Simulation summary

formula	case	theory	remark	quadrupole coupling C_Q of ¹⁷O [MHz]	field-gradient asymmetry η
amorphous InGaZnO4	O atom (bonded to 2 Ga and 1 Zn; 3.74 Å from the defect) at interstitial H (charge +1; as a hydroxyl; nearest metals Zn at 2.3 Å, Ga at 2.4 Å, Zn at 2.8 Å, In at 3.0 Å and Ga at 3.1 Å)	r²SCAN	such values missed their lab check; a learned potential made the glass; the structure isn't a minimum in HSE06; includes a lasting rearrangement of the glass	4.58	0.40